monoclinic HfS$_2$Se$_2$Sn in C2/m; HSE06 (remark: doubtful); calculated bandgap: 0.3 eV
trigonal As$_2$F$_2$O$_6$Zr in P-3m1, -1.2% uniaxial strain along [0001]; LMBJ; calculated bandgap: 5.8 eV
monoclinic C$_{10}$H$_{12}$N$_2$ in Cc, at 2 GPa; evGW@r²SCAN; calculated bandgap: 5.2 eV
trigonal Co$_2$MnPd in P3m1; HSEsol; calculated bandgap: 0.0 eV
monoclinic AsB$_6$P$_5$ in Cm, +2.25% shear strain between [001] and [010]; mBJ; calculated bandgap: 1.7 eV
rhombohedral BiNaO$_6$RuSb in R3, +1.2% biaxial strain in the (0001) plane; PBEsol+DMFT; calculated bandgap: 0.8 eV
orthorhombic O$_6$Si$_2$Sn in C222, at 5 GPa; PBEsol; calculated bandgap: 3.4 eV
orthorhombic GaMoPt in Cmmm, +1% uniaxial strain along [100]; HSE06 (remark: doubtful: it relaxed to a cell whose proportions differ from the given one's by over 8%); calculated bandgap: 0.0 eV
hexagonal AuC$_2$Hf$_4$Hg in P-6m2; HSE06; calculated bandgap: 0.0 eV
trigonal AgCu$_4$Ir in P3m1; optB86b-vdW; calculated bandgap: 0.0 eV
monoclinic Ag$_4$Pt$_7$ in C2/m; PBEsol; calculated bandgap: 0.0 eV
rhombohedral Bi$_2$GeSe$_2$Te$_2$ in R-3m; LDA; calculated bandgap: 0.0 eV
Ti3Pt2NiSi3 in Imm2; DD-RSH-CAM; calculated bandgap: 1.0 eV
triclinic C$_{18}$H$_{14}$O$_2$Se$_2$ in P-1, at 4 GPa; HSE06+D3(BJ); calculated bandgap: 0.8 eV
monoclinic C$_2$H$_4$N$_4$ in P2$_1$/c, at 0.5 GPa; N12; calculated bandgap: 5.1 eV
cubic Ta$_5$Ti$_3$ in Im-3m, on the lattice of Ta5W3; r2SCAN; calculated bandgap: 0.0 eV
trigonal SSe$_2$TeW$_2$ in P3m1, -0.8% biaxial strain in the (0001) plane; HSEsol; calculated bandgap: 1.3 eV
monoclinic Ge$_4$In$_4$STe$_3$ in Pm; GW (G₀W₀@r²SCAN); calculated bandgap: 0.6 eV
orthorhombic Mo$_7$Ti in Cmmm, -3% biaxial strain in the (100) plane; TPSS; calculated bandgap: 0.0 eV
monoclinic SSe$_3$Si$_2$ in Cm; HSEsol; calculated bandgap: 3.1 eV
TiNi4Al5 in P4/mmm, +1% biaxial strain in the (001) plane; PBEsol; calculated bandgap: 0.0 eV
rhombohedral Ga$_4$N$_3$P in R3m, at 8 GPa; PBEsol; calculated bandgap: 0.0 eV
trigonal AsCsO$_2$ in P3$_1$21; r2SCAN; calculated bandgap: 2.7 eV
Cr3Co in Pm-3n; LDA; calculated bandgap: 0.0 eV
trigonal Hf$_3$Se$_7$SnTe in P3m1; r²SCAN+rVV10; calculated bandgap: 0.0 eV
trigonal AlNaO$_8$W$_2$ in P-3m1, on the lattice of InAlW2O8; HSE06; calculated bandgap: 6.1 eV
monoclinic BiPSe$_3$ in P2$_1$/m, on the lattice of BiAsSe3; evGW@r²SCAN; calculated bandgap: 0.7 eV
tetragonal SSeSn$_4$Te$_2$ in P4/mmm, on the lattice of Ge4SSeTe2; r2SCAN; calculated bandgap: 0.0 eV
Ga3Al2N2Sb3 in Cm, on the lattice of Ga3Al2N2As3; HSE06; calculated bandgap: 0.0 eV
MnCo2Pt9 in P4/mmm; AM05; calculated bandgap: 0.0 eV
tetragonal Ag$_5$O$_4$PTe in P4/nmm; BEEF-vdW; calculated bandgap: 0.5 eV
tetragonal MoPdTaTi in P4mm; PBEsol+DMFT; calculated bandgap: 0.0 eV